DFT results

Task: estimate the HSE06 result for Y3Pd2Si3 (Cmcm) (r2SCAN structure, axes a < b < c).
Answer: product ρλ of resistivity and mean free path (constant mean free path, along a) 25.7 ×10⁻¹⁶ Ω m², product ρλ of resistivity and mean free path (constant mean free path, along b) 24.9 ×10⁻¹⁶ Ω m², product ρλ of resistivity and mean free path (constant mean free path, along c) 90.6 ×10⁻¹⁶ Ω m² and product ρλ of resistivity and mean free path (constant mean free path, from the conductivity's mean over directions) 33.3 ×10⁻¹⁶ Ω m²

Q: What does LAK give for CdCu₂Ca₅ (I4/mcm) (r2SCAN-relaxed structure)?
A: The product ρλ of resistivity and mean free path (constant mean free path, along a) is 18.7 ×10⁻¹⁶ Ω m², the product ρλ of resistivity and mean free path (constant mean free path, along c) is 23.8 ×10⁻¹⁶ Ω m² and the product ρλ of resistivity and mean free path (constant mean free path, from the conductivity's mean over directions) is 20.1 ×10⁻¹⁶ Ω m².

Q: What does r2SCAN+SOC give for PtGe2 (Pnnm) (r2SCAN structure, axes c < a < b)?
A: The product ρλ of resistivity and mean free path (constant mean free path, along a) is 21.5 ×10⁻¹⁶ Ω m², the product ρλ of resistivity and mean free path (constant mean free path, along b) is 15.2 ×10⁻¹⁶ Ω m², the product ρλ of resistivity and mean free path (constant mean free path, along c) is 20.7 ×10⁻¹⁶ Ω m² and the product ρλ of resistivity and mean free path (constant mean free path, from the conductivity's mean over directions) is 18.7 ×10⁻¹⁶ Ω m².

Task: estimate the r2SCAN+SOC result for rock salt LuTe (r2SCAN-relaxed structure) (remark: without dispersion, so weakly bound layers or chains may lie too far apart; the lattice has imaginary phonons at 295 K in one or more functionals).
Answer: product ρλ of resistivity and mean free path (constant mean free path) 11.8 ×10⁻¹⁶ Ω m²